Calculated properties

- RuPtP (ruthenium platinum phosphide) [#216]: phonons alone in r²SCAN, at 300 K r2SCAN electron mean free path at 300 K 20.0 nm
- Ba4AgPbP (barium silver lead phosphide) [#123]: r2SCAN ΔEf -0.74 eV/atom